At the r²SCAN level, Ni11Ir [P-62m] shows a computed band gap of 0.00 eV. At the r²SCAN+rVV10 level, Pt₂SnVSe₆ [Pnnm, orthorhombic] shows a formation energy of -0.56 eV/atom. At the HSEsol level, Li₃In₃Sn₅ [P-43m, cubic] shows a net magnetic moment of 0.00 μB/atom. At the r²SCAN level, SmCr₂Si₂ [I4/mmm, tetragonal] (remark: 4f moments left out) shows a largest atomic moment of 2.98 μB, a magnetisation of 0.00 T, a size of the spin polarisation at Fermi level of 0.00 % and a lead of parallel spins over the best other order of -321.7 meV per magnetic atom.